Mo2Se3S, sheet; GGA-PBE (remark: doubtful: it includes the strain energy of another functional's geometry); alloy formation energy referenced to the corresponding MoS2 and MoSe2 sheets 1.794 meV per atom
MoSeS, sheet; GFN1-xTB (tight binding) (remark: doubtful: the cell and its end members may not have kept one structure); alloy formation energy referenced to the corresponding MoS2 and MoSe2 sheets -14.53 meV per atom